formula; symmetry; method; remark; CBM effective mass [mₑ]
Ti2GeO6; C222; DFT (PBEsol); doubtful; 1.59